Simulation summary

Ag1 Cu16 Li1 in C2/m, #12; OFR2; density of states within about 0.4 eV of the Fermi level: 0.300 states/eV per atom
In6 O1 in R-3m, #166; SG4 (remark: doubtful); density of states within about 0.4 eV of the Fermi level: 0.362 states/eV per atom
Mo2 S3 Te1 in Pmm2, #25, neutral missing Mo atom (v_Mo) (site 4 of 4), 24-atom supercell; hybrid DFT (HSE06); calculated gap between filled and empty levels: 0.000 eV; largest spin moment on one atom: 0.468 μB
Bi1 In1 N2 Ti4 in P-6m2, #187; PET-OMAD-S (machine-learned potential); bulk modulus: 130 GPa
TiNiSnS3, sheet; optB86b-vdW; density of states within about 0.4 eV of the Fermi level: 0.369 states/eV per atom
FeSeS in P21/c, neutral Fe vacancy, 24-atom cell; DD-RSH-CAM; calculated widest gap near the Fermi level: 1.659 eV; calculated gap between filled and empty levels: 0.000 eV
Cd1 S2 Te2 Zn3 in Pm, #6; hybrid DFT (HSE06); calculated widest gap near the Fermi level: 1.361 eV; calculated gap between filled and empty levels: 1.361 eV
Ca4 In5 Y1 in P4/mmm, #123; SevenNet-l3i5 (machine-learned potential); formation energy: -0.5 eV/atom
Au2 Pd1 Sb2 Sn2(110) surface in C2/m, #12, 11.8 Å thick; DFT-PBEsol; work function: 4.5 eV
BaHf3N4 in P63/mmc, Zr substituting for Hf (site 2 of 2), 1 in 18; r²SCAN+SOC; density of states within about 0.4 eV of the Fermi level: 0.257 states/eV per atom
TaNbCN in P3m1, Cl substituting for N (site 3 of 3), 1 in 12; r²SCAN+D3(BJ)-ATM; substitution energy: 4.9 eV
ScCo2Zn in Cmcm; DFT (r2SCAN) (remark: doubtful: it relaxed to a cell whose proportions differ from the given one's by over 8%); longitudinal speed of sound in a polycrystal: 4.578 km/s; transverse speed of sound in a polycrystal: 1.988 km/s; elastic Debye temperature: 278.6 K